Simulation summary

AuIr2La5 (I4/mcm), 193Ir Mössbauer spectroscopy
functional: DFT-r2SCAN
chemical isomer shift of Ir relative to iridium metal: 2.62 mm/s

MoIr2Si (P4/mmm)
functional: DFT-r2SCAN
absorption cross section per particle volume (C_abs/V) for a small sphere immersed in water, 400 to 700 nm: 7.7 μm²/μm³
absorption cross section per particle volume (C_abs/V) for a small sphere immersed in water, 700 to 1350 nm: 4.0 μm²/μm³

ZnRh3Ca3 (Cmcm)
functional: DFT-r2SCAN
modulus of rigidity (G): 31.3 GPa
modulus of elasticity in tension: 81.8 GPa
ν: 0.31
density: 5.61 g cm⁻³
bulk modulus B: 70.0 GPa
AU: 0.15

Ni2Cu3Zn3 (Pmmm)
functional: DFT-r2SCAN
ρ × λ (worst axis): 11.2 ×10⁻¹⁶ Ω m²

CrMgSc2C (P4/mmm)
functional: DFT-r2SCAN
unscreened intraband plasma energy: 2.31 eV
lowest bulk plasmon energy: 13.99 eV
solar absorptivity of the opaque material: 51 %
T_lum (film thickness 10 nm): 26 %
hyperbolic bandwidth: 0.00 eV
mean interband ε″ (800–2500 nm): 22

Sc2Y2C3 (C2/m)
functional: DFT-r2SCAN
unscreened plasma frequency: 1.01 eV
root mean square (RMS) electron velocity on the Fermi surface: 2.43 ×10⁵ m/s
ρ0 × λ: 127 ×10⁻¹⁶ Ω m²
smallest principal plasma frequency: 0.68 eV
plasma frequency along the direction where it is highest: 1.32 eV
product of bulk resistivity and mean free path (ρ0λ) along the optimal axis: 79.6 ×10⁻¹⁶ Ω m²

Ga12Zn2Ag5 (C2/m)
functional: DFT-r2SCAN
per-atom electron population of the occupied Ga(4p) states: 2.1
occupied Ga 4p band center relative to the Fermi level: -3.79 eV

ZnNiCoNb (F-43m)
functional: DFT-r2SCAN
modulus of rigidity (G): 89.2 GPa
modulus of elasticity in tension: 231 GPa
ν: 0.30
density: 8.79 g cm⁻³
bulk modulus B: 190 GPa
AU: 1.1

AlGa3Ni4 (R3)
functional: DFT-r2SCAN
Im ε_inter at ħω = 0.5 eV: 38
Im ε_inter at ħω = 0.75 eV: 50
Im ε_inter at ħω = 1 eV: 36
Im ε_inter at ħω = 1.25 eV: 32
Im ε_inter at ħω = 1.5 eV: 27
Im ε_inter at ħω = 2 eV: 24

Cr2CaO7 (P21)
functional: DFT-r2SCAN
hole effective mass at 2° from the c axis: 13 m_0
hole effective mass along b: 15 m_0

Bi2Ca6ON (Fm-3m)
functional: DFT-r2SCAN
g(EF): 0.23 per eV per atom

Cs5OBrCl2 (Immm)
functional: r2SCAN + spin-orbit coupling
spin splitting ΔEVB: 0.00 meV
linear spin-splitting coefficient for holes: 0.00 eV Å
spin-orbit-induced spin splitting in the conduction band: 0.00 meV
spin-splitting coefficient αCB: 0.00 eV Å

SnAuNb2 (I4/mmm)
functional: DFT-r2SCAN
average net Bader charge per Nb atom: 0.74 e
average net Bader charge per Au atom: -1.37 e
average net Bader charge per Sn atom: -0.12 e

C6H16Cl2N2Pd (Cc)
functional: r2SCAN+rVV10
per-atom electron population of the occupied N(2p) states: 3.2
DOS-weighted average of E − E_VBM over occupied N 2p states: -5.23 eV
per-atom electron population of the occupied H(1s) states: 0.7
DOS-weighted average of E − E_VBM over occupied H 1s states: -5.27 eV
per-atom electron population of the occupied Pd(4d) states: 8.8
DOS-weighted average of E − E_VBM over occupied Pd 4d states: -1.27 eV

MnWVTi (F-43m)
functional: DFT-r2SCAN
unscreened intraband plasma energy: 4.94 eV
lowest bulk plasmon energy: 10.68 eV
solar absorptivity of the opaque material: 40 %
T_lum (film thickness 10 nm): 11 %
mean interband ε″ (800–2500 nm): 31

CuPd2Ba4 (Cm)
functional: DFT-r2SCAN
per-atom electron population of the occupied Ba(5p) states: 6.0
occupied Ba 5p band center relative to the Fermi level: -14.22 eV
per-atom electron population of the occupied Pd(4d) states: 9.7
occupied Pd 4d band center relative to the Fermi level: -2.72 eV
per-atom electron population of the occupied Cu(3d) states: 9.9
occupied Cu 3d band center relative to the Fermi level: -2.71 eV